DFT results

At the DFT-r2SCAN level, Y at the Mo Σ3 (112) symmetric tilt GB with [1-10] tilt axis (bcc) (solute on the Mo site 1.4 Å away from the interface plane, boundary area of 0.73 nm² per solute atom) (remark: this method missed its lab check) shows an energy of the segregated solute minus that of the solute on a substitutional site in bulk Mo of -0.20 eV.